We ran r2SCAN meta-GGA on HfNb5 (P-3m1) and found that its Allen-Dynes logarithmic average frequency ωln calculated with the r2SCAN functional is 11.5 meV, its clean-limit London penetration depth (r2SCAN) is 61 nm, its intrinsic coherence length ξ0 from r²SCAN is 7 nm, its Fermi-surface variation of the superconducting energy gap Δ calculated with r2SCAN is 17 % and its r2SCAN product λ⟨ω²⟩ of EPC constant and mean square phonon frequency is 372 meV².
When Fr2Cs2Se (R-3m) is calculated with r2SCAN meta-GGA, the Allen-Dynes logarithmic average frequency ωln calculated with the r2SCAN functional is 2.1 meV and the twice the first moment of the Eliashberg function α²F(ω) is 4 meV².
When ordered Hf0.5Ti0.5Pt3 (P6_3/mmc) is calculated with r2SCAN meta-GGA, the Allen-Dynes logarithmic average frequency ωln calculated with the r2SCAN functional is 13.8 meV and the twice the first moment of the Eliashberg function α²F(ω) is 18 meV².
When NaZn9Ga2 (I4_1/amd) is calculated with r2SCAN meta-GGA, the Allen-Dynes logarithmic average frequency ωln calculated with the r2SCAN functional is 9.7 meV, the clean-limit London penetration depth (r2SCAN) is 52 nm, the intrinsic coherence length ξ0 from r²SCAN is 1015 nm and the r2SCAN product λ⟨ω²⟩ of EPC constant and mean square phonon frequency is 91 meV².
We ran r2SCAN meta-GGA on ScW2C3 (P63/mmc) and found that its Allen-Dynes logarithmic average frequency ωln calculated with the r2SCAN functional is 32.5 meV, its clean-limit London penetration depth (r2SCAN) is 58 nm, its intrinsic coherence length ξ0 from r²SCAN is 58 nm, its Fermi-surface variation of the superconducting energy gap Δ calculated with r2SCAN is 34 % and its r2SCAN product λ⟨ω²⟩ of EPC constant and mean square phonon frequency is 1529 meV².
We ran r2SCAN meta-GGA on HfTa2Nb4 (I4/mmm) and found that its Allen-Dynes logarithmic average frequency ωln calculated with the r2SCAN functional is 10.9 meV, its clean-limit London penetration depth (r2SCAN) is 50 nm, its intrinsic coherence length ξ0 from r²SCAN is 10 nm, its Fermi-surface variation of the superconducting energy gap Δ calculated with r2SCAN is 23 %, its r2SCAN product λ⟨ω²⟩ of EPC constant and mean square phonon frequency is 304 meV² and its defect-free depairing current density jdp is 380 MA/cm².
We ran r2SCAN meta-GGA on Zr3Ti2Ir3 (P6_3/mcm) and found that its Allen-Dynes logarithmic average frequency ωln calculated with the r2SCAN functional is 13.6 meV, its clean-limit London penetration depth (r2SCAN) is 98 nm, its intrinsic coherence length ξ0 from r²SCAN is 64 nm, its Fermi-surface variation of the superconducting energy gap Δ calculated with r2SCAN is 44 % and its r2SCAN product λ⟨ω²⟩ of EPC constant and mean square phonon frequency is 183 meV².
When In3S4 (P3m1) is calculated with r2SCAN meta-GGA, the Allen-Dynes logarithmic average frequency ωln calculated with the r2SCAN functional is 18.0 meV, the clean-limit London penetration depth (r2SCAN) is 68 nm, the intrinsic coherence length ξ0 from r²SCAN is 1456 nm and the r2SCAN product λ⟨ω²⟩ of EPC constant and mean square phonon frequency is 202 meV².
When Mo5GeB2 (I4/mcm) is calculated with r2SCAN meta-GGA, the Allen-Dynes logarithmic average frequency ωln calculated with the r2SCAN functional is 20.6 meV, the clean-limit London penetration depth is 55 nm, the intrinsic coherence length ξ0 from r²SCAN is 39 nm, the Fermi-surface variation of the superconducting energy gap Δ calculated with r2SCAN is 33 % and the r2SCAN product λ⟨ω²⟩ of EPC constant and mean square phonon frequency is 534 meV².
We ran r2SCAN meta-GGA on Sc3S4 (Cmmm) and found that its Allen-Dynes logarithmic average frequency ωln calculated with the r2SCAN functional is 26.3 meV and its r2SCAN product λ⟨ω²⟩ of EPC constant and mean square phonon frequency is 191 meV².
When NbW2C3 (P-6m2) is calculated with r2SCAN meta-GGA, the Allen-Dynes logarithmic average frequency ωln calculated with the r2SCAN functional is 26.5 meV, the clean-limit London penetration depth (r2SCAN) is 64 nm, the intrinsic coherence length ξ0 from r²SCAN is 160 nm, the Fermi-surface variation of the superconducting energy gap Δ calculated with r2SCAN is 82 % and the r2SCAN product λ⟨ω²⟩ of EPC constant and mean square phonon frequency is 741 meV².
We ran r2SCAN meta-GGA on NaMo3N4 (R3m) and found that its Allen-Dynes logarithmic average frequency ωln calculated with the r2SCAN functional is 37.2 meV, its clean-limit London penetration depth (r2SCAN) is 87 nm, its intrinsic coherence length ξ0 from r²SCAN is 68 nm, its Fermi-surface variation of the superconducting energy gap Δ calculated with r2SCAN is 67 % and its r2SCAN product λ⟨ω²⟩ of EPC constant and mean square phonon frequency is 1127 meV².
We ran r2SCAN meta-GGA on PdAu4Be5 (P4/mmm) and found that its Allen-Dynes logarithmic average frequency ωln calculated with the r2SCAN functional is 12.7 meV, its clean-limit London penetration depth (r2SCAN) is 30 nm, its intrinsic coherence length ξ0 from r²SCAN is 305 nm, its Fermi-surface variation of the superconducting energy gap Δ calculated with r2SCAN is 29 % and its r2SCAN product λ⟨ω²⟩ of EPC constant and mean square phonon frequency is 360 meV².
We ran r2SCAN meta-GGA on TmGaSi (I4_1md) and found that its Allen-Dynes logarithmic average frequency ωln calculated with the r2SCAN functional is 13.2 meV and its r2SCAN product λ⟨ω²⟩ of EPC constant and mean square phonon frequency is 102 meV².
When V6SiAs (F4_132) is calculated with r2SCAN meta-GGA, the Allen-Dynes logarithmic average frequency ωln calculated with the r2SCAN functional is 25.5 meV, the clean-limit London penetration depth (r2SCAN) is 88 nm, the intrinsic coherence length ξ0 from r²SCAN is 9 nm, the Fermi-surface variation of the superconducting energy gap Δ calculated with r2SCAN is 26 %, the r2SCAN product λ⟨ω²⟩ of EPC constant and mean square phonon frequency is 722 meV² and the superconducting thermodynamic critical field Bc at T = 0 K is 325 mT.
When PaZr5N6 (C2/m) is calculated with r2SCAN meta-GGA, the Allen-Dynes logarithmic average frequency ωln calculated with the r2SCAN functional is 28.3 meV, the clean-limit London penetration depth is 49 nm, the intrinsic coherence length ξ0 from r²SCAN is 70 nm, the Fermi-surface variation of the superconducting energy gap Δ calculated with r2SCAN is 51 % and the r2SCAN product λ⟨ω²⟩ of EPC constant and mean square phonon frequency is 887 meV².
We ran r2SCAN meta-GGA on MgPdAs (I4/mmm) and found that its Allen-Dynes logarithmic average frequency ωln calculated with the r2SCAN functional is 14.5 meV and its r2SCAN product λ⟨ω²⟩ of EPC constant and mean square phonon frequency is 84 meV².
We ran r2SCAN meta-GGA on InSbTe (P-3m1) and found that its Allen-Dynes logarithmic average frequency ωln calculated with the r2SCAN functional is 7.7 meV, its clean-limit London penetration depth (r2SCAN) is 53 nm, its intrinsic coherence length ξ0 from r²SCAN is 134 nm, its Fermi-surface variation of the superconducting energy gap Δ calculated with r2SCAN is 20 % and its r2SCAN product λ⟨ω²⟩ of EPC constant and mean square phonon frequency is 74 meV².
When LiIn4Se5 (I4/m) is calculated with r2SCAN meta-GGA, the Allen-Dynes logarithmic average frequency ωln calculated with the r2SCAN functional is 10.5 meV, the clean-limit London penetration depth (r2SCAN) is 61 nm, the intrinsic coherence length ξ0 from r²SCAN is 111 nm, the Fermi-surface variation of the superconducting energy gap Δ calculated with r2SCAN is 20 % and the r2SCAN product λ⟨ω²⟩ of EPC constant and mean square phonon frequency is 114 meV².
We ran r2SCAN meta-GGA on Ti3B2N2 (R-3m) and found that its Allen-Dynes logarithmic average frequency ωln calculated with the r2SCAN functional is 39.2 meV, its clean-limit London penetration depth (r2SCAN) is 46 nm, its intrinsic coherence length ξ0 from r²SCAN is 3374 nm and its r2SCAN product λ⟨ω²⟩ of EPC constant and mean square phonon frequency is 764 meV².
We ran r2SCAN meta-GGA on Rh2Ge (Fm-3m) and found that its Allen-Dynes logarithmic average frequency ωln calculated with the r2SCAN functional is 12.7 meV, its clean-limit London penetration depth (r2SCAN) is 31 nm, its intrinsic coherence length ξ0 from r²SCAN is 7542 nm and its r2SCAN product λ⟨ω²⟩ of EPC constant and mean square phonon frequency is 97 meV².
We ran r2SCAN meta-GGA on ScMo2 (P6_3/mmc) and found that its Allen-Dynes logarithmic average frequency ωln calculated with the r2SCAN functional is 15.2 meV, its clean-limit London penetration depth (r2SCAN) is 54 nm, its coherence length ξ of the defect-free superconductor is 60 nm, its Fermi-surface variation of the superconducting energy gap Δ calculated with r2SCAN is 43 % and its r2SCAN product λ⟨ω²⟩ of EPC constant and mean square phonon frequency is 226 meV².
We ran r2SCAN meta-GGA on MAX-phase Zr2InN and found that its Allen-Dynes logarithmic average frequency ωln calculated with the r2SCAN functional is 21.1 meV, its clean-limit London penetration depth (r2SCAN) is 63 nm, its coherence length ξ of the defect-free superconductor is 862 nm and its r2SCAN product λ⟨ω²⟩ of EPC constant and mean square phonon frequency is 371 meV².
We ran r2SCAN meta-GGA on ordered Hf0.125Zr0.875N (Fm-3m) and found that its Allen-Dynes logarithmic average frequency ωln calculated with the r2SCAN functional is 28.7 meV, its clean-limit London penetration depth (r2SCAN) is 33 nm, its intrinsic coherence length ξ0 from r²SCAN is 51 nm, its Fermi-surface variation of the superconducting energy gap Δ calculated with r2SCAN is 46 %, its r2SCAN product λ⟨ω²⟩ of EPC constant and mean square phonon frequency is 1212 meV² and its defect-free depairing current density jdp is 178 MA/cm².
We ran r2SCAN meta-GGA on YC (C2/m) and found that its Allen-Dynes logarithmic average frequency ωln calculated with the r2SCAN functional is 20.0 meV, its clean-limit London penetration depth (r2SCAN) is 86 nm, its intrinsic coherence length ξ0 from r²SCAN is 247 nm, its Fermi-surface variation of the superconducting energy gap Δ calculated with r2SCAN is 99 % and its r2SCAN product λ⟨ω²⟩ of EPC constant and mean square phonon frequency is 880 meV².
When Nb3As2Te2 (P-3m1) is calculated with r2SCAN meta-GGA, the Allen-Dynes logarithmic average frequency ωln calculated with the r2SCAN functional is 11.3 meV, the clean-limit London penetration depth (r2SCAN) is 105 nm, the intrinsic coherence length ξ0 from r²SCAN is 51 nm, the Fermi-surface variation of the superconducting energy gap Δ calculated with r2SCAN is 60 % and the r2SCAN product λ⟨ω²⟩ of EPC constant and mean square phonon frequency is 194 meV².
We ran r2SCAN meta-GGA on TmTa3B8 (P6/mmm) and found that its Allen-Dynes logarithmic average frequency ωln calculated with the r2SCAN functional is 32.6 meV, its clean-limit London penetration depth (r2SCAN) is 41 nm, its intrinsic coherence length ξ0 from r²SCAN is 838 nm and its r2SCAN product λ⟨ω²⟩ of EPC constant and mean square phonon frequency is 1097 meV².
When Ni2AlSi (Fm-3m) is calculated with r2SCAN meta-GGA, the Allen-Dynes logarithmic average frequency ωln calculated with the r2SCAN functional is 18.2 meV, the clean-limit London penetration depth (r2SCAN) is 34 nm, the intrinsic coherence length ξ0 from r²SCAN is 3516 nm, the r2SCAN product λ⟨ω²⟩ of EPC constant and mean square phonon frequency is 197 meV² and the defect-free depairing current density jdp is 2 MA/cm².
We ran r2SCAN meta-GGA on Ti4TaS5 (P-6m2) and found that its Allen-Dynes logarithmic average frequency ωln calculated with the r2SCAN functional is 23.6 meV and its r2SCAN product λ⟨ω²⟩ of EPC constant and mean square phonon frequency is 236 meV².
When AgIn6Se7 (R-3) is calculated with r2SCAN meta-GGA, the Allen-Dynes logarithmic average frequency ωln calculated with the r2SCAN functional is 10.1 meV, the clean-limit London penetration depth (r2SCAN) is 59 nm, the intrinsic coherence length ξ0 from r²SCAN is 140 nm, the Fermi-surface variation of the superconducting energy gap Δ calculated with r2SCAN is 21 % and the r2SCAN product λ⟨ω²⟩ of EPC constant and mean square phonon frequency is 98 meV².
We ran r2SCAN meta-GGA on Mg2Zn3Ga (P6_3/mmc) and found that its Allen-Dynes logarithmic average frequency ωln calculated with the r2SCAN functional is 13.8 meV, its clean-limit London penetration depth (r2SCAN) is 40 nm, its intrinsic coherence length ξ0 from r²SCAN is 4958 nm and its r2SCAN product λ⟨ω²⟩ of EPC constant and mean square phonon frequency is 118 meV².
When MgAg4 (I4/m) is calculated with r2SCAN meta-GGA, the Allen-Dynes logarithmic average frequency ωln calculated with the r2SCAN functional is 13.0 meV and the r2SCAN product λ⟨ω²⟩ of EPC constant and mean square phonon frequency is 50 meV².